Calculated properties

PBEsol+D3 gives a neutral native Ge interstitial (Ge_{i}) in cubic germanium nitride [I-43d] (simulation box of 28 atoms) a computed largest E_g near the Fermi energy of 0.794 eV and a computed energy gap between occupied and unoccupied states of 0.794 eV.
GGA-PBEsol predicts that tetragonal KCuO [I4/mmm] has a computed largest E_g near the Fermi energy of 1.259 eV and a computed energy gap between occupied and unoccupied states of 1.259 eV.